Calculated properties

At the r2SCAN+rVV10 level, a surface O atom (bonded to 2 Al, and to Al of the adsorbate; level with the adsorbate-free surface's top heavy atom; one of 2 alike) beside the adsorbed product of the step (O)2AlMe* + H2O → (O)2Al(OH)* + CH4 (earlier: AlMe3 monomer binds at O-H and loses Me as CH4, then the grafted group loses Me as CH4 to another O-H) on hydroxylated alpha-phase Al2O3 (0001) with 15.3 × 10¹⁴ bridging OH groups per cm² (adsorbate coverage of 0.73 per nm²) (remark: the product may have lower forms) shows a min. O-Al bond distance of 1.79 Å, a d_max(O–Al) of 1.89 Å and a substrate–adsorbate bond distance d(O–Al) of 1.72 Å.